Computed values

Au2Ca3Sn4 (space group C2/m, #12) by r2SCAN meta-GGA → electrons per atom (filled shells, Au 5d) 9.7, band centre from the Fermi level (filled shells, Au 5d) -5.25 eV, electrons per atom (filled shells, Sn 5s) 1.6, band centre from the Fermi level (filled shells, Sn 5s) -7.97 eV, electrons per atom (filled shells, Sn 5p) 3.3, band centre from the Fermi level (filled shells, Sn 5p) -3.26 eV
GeH2Pa2Sb (space group P-3m1, #164) by r2SCAN meta-GGA → electrons per atom (filled shells, Pa 6d) 3.0, electrons per atom (filled shells, Pa 5f) 1.6, band centre from the valence band top (filled shells, Pa 5f) -1.27 eV, electrons per atom (filled shells, Ge 4s) 1.2, band centre from the valence band top (filled shells, Ge 4s) -8.12 eV, electrons per atom (filled shells, Ge 4p) 2.6
B8CuDy2O16 (space group P21/c, #14) by r²SCAN+U → electrons per atom (filled shells, O 2p) 4.9, band centre from the valence band top (filled shells, O 2p) -3.52 eV
As8Fe3Pd (space group P2/m, #10) by r2SCAN meta-GGA → electrons per atom (filled shells, As 4p) 3.4, band centre from the Fermi level (filled shells, As 4p) -3.68 eV
K3Ga2As2 (space group Immm) by r²SCAN+rVV10 → electrons per atom (filled shells, K 3p) 6.0, band centre from the Fermi level (filled shells, K 3p) -15.23 eV, electrons per atom (filled shells, Ga 4s) 1.1, band centre from the Fermi level (filled shells, Ga 4s) -7.10 eV, electrons per atom (filled shells, Ga 4p) 2.2, electrons per atom (filled shells, As 4s) 1.6
Sc8RhIn3 (space group P63mc) by r2SCAN meta-GGA → electrons per atom (filled shells, Sc 3d) 1.8, band centre from the Fermi level (filled shells, Sc 3d) -1.39 eV, electrons per atom (filled shells, Rh 4d) 8.3, band centre from the Fermi level (filled shells, Rh 4d) -2.84 eV, electrons per atom (filled shells, In 5s) 1.3, band centre from the Fermi level (filled shells, In 5s) -5.93 eV
Ag2AsNaO4 (space group I-42m, #121) by r2SCAN meta-GGA → electrons per atom (filled shells, Ag 4d) 9.9, band centre from the valence band top (filled shells, Ag 4d) -1.58 eV, electrons per atom (filled shells, As 4s) 0.5, band centre from the valence band top (filled shells, As 4s) -8.95 eV, electrons per atom (filled shells, As 4p) 1.2, band centre from the valence band top (filled shells, As 4p) -5.41 eV
cubic perovskite CsF3Yb by r2SCAN meta-GGA → electrons per atom (filled shells, Cs 5p) 5.9, band centre from the Fermi level (filled shells, Cs 5p) -12.06 eV, electrons per atom (filled shells, Yb 5d) 0.6, band centre from the Fermi level (filled shells, Yb 5d) -8.65 eV, electrons per atom (filled shells, Yb 4f) 13.8, band centre from the Fermi level (filled shells, Yb 4f) -0.11 eV
Ag6Br5F (space group P3m1, #156) by r²SCAN+rVV10 → electrons per atom (filled shells, Ag 4d) 9.9, band centre from the valence band top (filled shells, Ag 4d) -2.85 eV, electrons per atom (filled shells, Br 4p) 5.5, band centre from the valence band top (filled shells, Br 4p) -3.07 eV, electrons per atom (filled shells, F 2p) 5.7, band centre from the valence band top (filled shells, F 2p) -2.97 eV
Sr2BiAlO6 (space group P21/c) by r2SCAN meta-GGA → electrons per atom (filled shells, O 2p) 5.2, band centre from the valence band top (filled shells, O 2p) -1.85 eV
ZnGeTeO6 (space group P312) by r2SCAN meta-GGA → electrons per atom (filled shells, Te 5s) 0.7, band centre from the valence band top (filled shells, Te 5s) -9.56 eV, electrons per atom (filled shells, Te 5p) 1.2, band centre from the valence band top (filled shells, Te 5p) -5.26 eV, electrons per atom (filled shells, O 2p) 5.0, band centre from the valence band top (filled shells, O 2p) -2.55 eV
C12H26Cl2N2O2 (space group P-1, #2) by r²SCAN+rVV10 → electrons per atom (filled shells, C 2p) 2.9, band centre from the valence band top (filled shells, C 2p) -4.27 eV, electrons per atom (filled shells, H 1s) 0.6, band centre from the valence band top (filled shells, H 1s) -4.82 eV, electrons per atom (filled shells, O 2p) 4.8, band centre from the valence band top (filled shells, O 2p) -3.13 eV
O8Pa2Te (space group C2/m, #12) by r2SCAN meta-GGA → electrons per atom (filled shells, Te 5p) 1.2, band centre from the valence band top (filled shells, Te 5p) -5.56 eV, electrons per atom (filled shells, O 2p) 4.7, band centre from the valence band top (filled shells, O 2p) -2.30 eV
Br4Cl2PaTl2 (space group C2/m, #12) by r²SCAN+rVV10 → electrons per atom (filled shells, Br 4p) 5.2, band centre from the valence band top (filled shells, Br 4p) -3.59 eV, electrons per atom (filled shells, Cl 3p) 5.3, band centre from the valence band top (filled shells, Cl 3p) -4.10 eV
Co4Ni5 (space group I4/m, #87) by r2SCAN meta-GGA → electrons per atom (filled shells, Co 3d) 7.7, band centre from the Fermi level (filled shells, Co 3d) -3.07 eV, electrons per atom (filled shells, Ni 3d) 8.8, band centre from the Fermi level (filled shells, Ni 3d) -2.34 eV
IrLa3Ni3 (space group Cmcm, #63) by r2SCAN meta-GGA → electrons per atom (filled shells, Ir 5d) 8.0, band centre from the Fermi level (filled shells, Ir 5d) -2.69 eV
La3Sb2Sc (space group Immm, #71) by r²SCAN+rVV10 → electrons per atom (filled shells, La 5d) 2.3, band centre from the Fermi level (filled shells, La 5d) -1.76 eV, electrons per atom (filled shells, La 4f) 0.1, band centre from the Fermi level (filled shells, La 4f) -1.53 eV, electrons per atom (filled shells, Sc 3d) 1.8, band centre from the Fermi level (filled shells, Sc 3d) -1.17 eV
AgBaS3Sc (space group P21/m, #11) by r2SCAN meta-GGA → electrons per atom (filled shells, Ag 4d) 9.8, band centre from the valence band top (filled shells, Ag 4d) -4.03 eV, electrons per atom (filled shells, Ba 5p) 6.0, band centre from the valence band top (filled shells, Ba 5p) -12.87 eV, electrons per atom (filled shells, Sc 3d) 1.6, electrons per atom (filled shells, S 3p) 5.0
Ba4Cu3O9Sn (space group Pm-3n, #223) by r²SCAN+U → electrons per atom (filled shells, Ba 5p) 5.9, band centre from the valence band top (filled shells, Ba 5p) -10.92 eV, electrons per atom (filled shells, Cu 3d) 9.3, band centre from the valence band top (filled shells, Cu 3d) -3.93 eV, electrons per atom (filled shells, Sn 5s) 0.6, band centre from the valence band top (filled shells, Sn 5s) -7.21 eV
La2Pd12Sb7 (space group P-3, #147) by r2SCAN meta-GGA → electrons per atom (filled shells, Sb 5s) 1.5, band centre from the Fermi level (filled shells, Sb 5s) -10.17 eV, electrons per atom (filled shells, Sb 5p) 3.4, band centre from the Fermi level (filled shells, Sb 5p) -3.85 eV
In6MgSn2 (space group P-3m1, #164) by r2SCAN meta-GGA → electrons per atom (filled shells, Sn 5p) 2.7, band centre from the Fermi level (filled shells, Sn 5p) -3.04 eV
Cu3HfTi (space group P4/nmm, #129) by r2SCAN meta-GGA → electrons per atom (filled shells, Hf 5d) 3.4, band centre from the Fermi level (filled shells, Hf 5d) -2.70 eV, electrons per atom (filled shells, Ti 3d) 2.9, band centre from the Fermi level (filled shells, Ti 3d) -1.43 eV, electrons per atom (filled shells, Cu 3d) 9.7, band centre from the Fermi level (filled shells, Cu 3d) -3.63 eV
AuGa3Ru2 (space group P4/mmm, #123) by r2SCAN meta-GGA → electrons per atom (filled shells, Ru 4d) 7.5, band centre from the Fermi level (filled shells, Ru 4d) -2.35 eV, electrons per atom (filled shells, Au 5d) 9.6, band centre from the Fermi level (filled shells, Au 5d) -5.56 eV, electrons per atom (filled shells, Ga 4s) 1.0, band centre from the Fermi level (filled shells, Ga 4s) -7.72 eV
AuCa8Ga2 (space group C2/m, #12) by r2SCAN meta-GGA → electrons per atom (filled shells, Au 5d) 9.8, band centre from the Fermi level (filled shells, Au 5d) -4.52 eV, electrons per atom (filled shells, Ga 4s) 1.7, band centre from the Fermi level (filled shells, Ga 4s) -5.67 eV, electrons per atom (filled shells, Ga 4p) 3.9, band centre from the Fermi level (filled shells, Ga 4p) -1.06 eV
Ni3RhSi4Y2 (space group P-4m2, #115) by r2SCAN meta-GGA → electrons per atom (filled shells, Si 3p) 3.0, band centre from the Fermi level (filled shells, Si 3p) -3.80 eV
BaPd5In2 (space group Immm) by r2SCAN meta-GGA → electrons per atom (filled shells, Ba 5p) 5.9, band centre from the Fermi level (filled shells, Ba 5p) -13.59 eV, electrons per atom (filled shells, Pd 4d) 9.4, band centre from the Fermi level (filled shells, Pd 4d) -2.81 eV, electrons per atom (filled shells, In 5s) 1.3, band centre from the Fermi level (filled shells, In 5s) -5.75 eV
GaNiPtSc (space group P-6m2, #187) by r2SCAN meta-GGA → electrons per atom (filled shells, Ga 4s) 1.3, band centre from the Fermi level (filled shells, Ga 4s) -7.06 eV, electrons per atom (filled shells, Ga 4p) 2.5, band centre from the Fermi level (filled shells, Ga 4p) -3.49 eV
Al3CsO20P6 (space group Aea2, #41) by r2SCAN meta-GGA → electrons per atom (filled shells, Cs 5p) 6.0, band centre from the valence band top (filled shells, Cs 5p) -5.59 eV, electrons per atom (filled shells, Al 3p) 0.7, band centre from the valence band top (filled shells, Al 3p) -5.26 eV, electrons per atom (filled shells, P 3p) 1.1, band centre from the valence band top (filled shells, P 3p) -5.56 eV
Mn3Pd2Pt3 (space group Cmmm) by r2SCAN meta-GGA → electrons per atom (filled shells, Mn 3d) 5.5, band centre from the Fermi level (filled shells, Mn 3d) -3.06 eV, electrons per atom (filled shells, Pd 4d) 9.3, band centre from the Fermi level (filled shells, Pd 4d) -3.05 eV, electrons per atom (filled shells, Pt 5d) 9.1, band centre from the Fermi level (filled shells, Pt 5d) -3.16 eV
C14H11O4Rb (space group C2/c, #15) by r²SCAN+rVV10 → electrons per atom (filled shells, O 2p) 4.7, band centre from the valence band top (filled shells, O 2p) -2.89 eV
BaBiHMg (space group P3m1, #156) by r²SCAN+rVV10 → electrons per atom (filled shells, Ba 5p) 6.0, band centre from the valence band top (filled shells, Ba 5p) -13.12 eV, electrons per atom (filled shells, Bi 6s) 1.8, band centre from the valence band top (filled shells, Bi 6s) -9.81 eV, electrons per atom (filled shells, Bi 6p) 5.0, band centre from the valence band top (filled shells, Bi 6p) -1.13 eV
CoGeLu (space group Pnma, #62) by r2SCAN meta-GGA → electrons per atom (filled shells, Lu 5d) 2.3, band centre from the Fermi level (filled shells, Lu 5d) -2.87 eV, electrons per atom (filled shells, Lu 4f) 14, band centre from the Fermi level (filled shells, Lu 4f) -4.61 eV, electrons per atom (filled shells, Co 3d) 7.9, band centre from the Fermi level (filled shells, Co 3d) -1.96 eV